Simulation summary

formula, system, theory, remark, "infrared intensity (per cell, summed over both in-plane directions) [km/mol]"
a-SiO2 (4.1 OH/nm²), "band of the O-H stretch of hydrogen-bonded OH bonded to Ru and Si (one mode per cell) at the reacting site before the step O-H* + O-Ru(EtCp)* → (O)2Ru* + EtCpH (earlier: Ru(EtCp)(dmpd) binds at O-H and loses dmpd as Hdmpd; dmpd = 2,4-dimethylpentadienyl), 1.5 nm² per periodic cell", GGA-PBEsol, "not checked against measurements; one small patch, and a learned potential made the glass; rough, from few k-points", 2500